Task: estimate the r2SCAN+rVV10 result for Sr2LaGe3O9 (P-3m1).
Answer: net moment 0.00 μB/atom

Q: What does HSE06 give for Lu4SnGe2O12 (Cm)?
A: The net moment is 0.00 μB/atom.

When SnSe2 (phase not stated) is measured, the smallest direct gap is 1.97 eV (single crystal, 77 K, allowed direct transitions, n-type, optical absorption).
Q: What does r2SCAN+rVV10 give for tin diselenide (No. 137)?
A: The calculated least direct gap is 0.65 eV.

Task: estimate the Boltzmann transport at a constant relaxation time (r2SCAN's bands fitted to HSE06's, with spin-orbit coupling) result for cadmium diarsenide (No. 98) (temperature: 900, bands: hse06, doping: 19).
Answer: Seebeck coefficient with 10¹⁹ electrons per cm³ at 900 K from the bands alone -324 μV/K, conductivity mass with 10¹⁹ electrons per cm³ at 900 K 0.22 mₑ, complexity factor with 10¹⁹ electrons per cm³ at 900 K 2.5, peak power factor with electrons at 900 K for 10 fs 28.8 μW/(cm K²), peak power factor with electrons at 900 K for 10 fs along the best axis 46.7 μW/(cm K²) and ratio of the best axis's peak power factor with electrons at 900 K to the worst axis's at that doping 2.4